Computed values

r2SCAN+rVV10 predicts that the reaction Si-C + H2O → Si-OH + H-C of one molecule with one Si-C bond in hydrogenated amorphous silicon carbonitride (SiCN:H) with 39% H (modelled as Si36N22C28H54) (at one 1.91 Å bond picked for a low transition state, with the attacked Si bonded to 1 N and 3 C, and the leaving C to 4 Si at angles of 99°, 102° and 108° to the bond, at the transition state) (remark: the glass is a bond-switching model; other bonds change too; the highest of 3 saddles) has a Bader charge of the attacked Si of 2.87 e, a Bader charge of the leaving C of -2.64 e, a Bader charge of the molecule's O of -1.41 e and a Bader charge of the transferred H of 0.59 e. r2SCAN+rVV10 gives the reaction Si-CH3 + H2S → Si-SH + CH4 of one molecule with one Si-CH3 bond in carbon-doped oxide (SiCOH) with two CH3 for every three Si (amorphous Si27C18O45H54 model) (saddle-point configuration for a single 1.84 Å bond chosen for a low saddle-point energy, nearest neighbours 3 O and 1 C for the attacked Si, 3 H and 1 Si for the leaving C, angles to the bond at the latter 109°, 112° and 112°) (remark: the glass is a bond-switching model) a Bader charge of the attacked Si of 3.15 e, a Bader charge of the leaving C of -0.54 e, a Bader charge of the molecule's S of -0.48 e and a Bader charge of the transferred H of 0.10 e. r2SCAN+rVV10 gives the reaction Si-CH3 + HF → Si-F + CH4 of one molecule with one Si-CH3 bond in hydrogenated a-SiC containing 42 atom % H (Si40C44H60 supercell) (at one 1.88 Å bond picked for a low transition state, with the attacked Si bonded to 2 C and 2 Si, and the leaving C to 3 H and 1 Si at angles of 108°, 109° and 114° to the bond, before the molecule comes) (remark: the glass is a bond-switching model) a Bader charge of the attacked Si of 1.65 e and a Bader charge of the leaving C of -0.69 e. r2SCAN+rVV10 predicts that the reaction Si-O + HCl → Si-Cl + H-O of one molecule with one Si-O bond in Si32C16O48H32 supercell representing OSG (SiCOH) with one CH2 bridge per three oxygen bridges (TS, one representative site with initial d(Si–O) = 1.62 Å and ∠Si–O–Si = 144°, attacked Si neighbors 4 O, leaving O neighbors 2 Si) (remark: the glass is a bond-switching model; the attacked bond doesn't fully break) has a Bader charge of the attacked Si of 3.19 e, a Bader charge of the leaving O of -1.48 e, a Bader charge of the molecule's Cl of -0.76 e and a Bader charge of the transferred H of 0.64 e.